{"compound": "Al(CH₃CH(CH₂)CH₃)2Cl* on IrAl(110) with mixed Al/Ir termination", "method": "rev-vdW-DF2", "remark": "an adsorbate has partly split", "shortest bond from adsorbate Al to surface Ir [Å]": 2.50, "shortest bond from adsorbate Al to surface Al [Å]": 3.17, "shortest bond from adsorbate Cl to surface Al [Å]": 2.56, "shortest bond from adsorbate Cl to surface Ir [Å]": 2.57, "longest Al-C bond length within the adsorbate [Å]": 2.01, "longest C-C bond length within the adsorbate [Å]": 1.53}